Calculated properties

With HSE06, we obtain for a substitutional aluminum dopant adjacent to a substitutional beryllium dopant in diamond (C) (charge 0, spin 1/2, about Cs symmetry, nucleus: C with 3 C at 1.50 to 1.51 Å and 1 Al at 1.97 Å, with the most spin) a ¹³C hyperfine A-tensor eigenvalue closest to zero of 38.1 MHz, a ¹³C hyperfine tensor eigenvalue with the second-largest absolute value of 38.9 MHz, a ¹³C hyperfine principal value Azz (largest in magnitude) of 168 MHz and a core contribution to A_iso(¹³C) of -49.5 MHz.